| crystal | space group | case | functional | calculated energy band gap [eV] | observed |
|---|---|---|---|---|---|
| HfZrH4 | C2/m | (010) surface, 3.5 Å film | PBE | 0.00 | - |
| LaAsTe | Pnma | (010) slab, thickness t = 6.2 Å | r2SCAN | 0.00 | - |
| CuAu-ordered AlGaAs2 | - | - | HSE06 | 1.71 | - |
| CaBe2As2 | C2/m | - | r2SCAN | 0.98 | - |
| GeSb2Se4 | R3m | - | LDA | 0.21 | - |
| Cd6SeSTe4 | P3 | - | PBE+D3(BJ) | 0.39 | - |
| CePt2Si2 | P4/nmm | - | optB88-vdW | 0.00 | band gap = 0 eV (CaBe2Ge2 type, a metal, no gap) |
| NaLiTaNbO6 | R3 | - | PBE | 3.21 | - |
| zinc-blende GaP | F-43m | (110) surface, 5.8 Å film | PBE | 0.52 | GaP (F-43m): band gap = 2.24 eV (p-type) |
| CsSbO2 | C2/c | (001) slab, thickness t = 4.7 Å | HSE06@PBE | 3.60 | - |
| GeSi2N4 | P2_1/m | (010) slab, thickness t = 6.0 Å | PBE0@PBE | 3.56 | - |
| CaMgTe4 | P2_1/c | - | PBE0@PBE | 2.78 | - |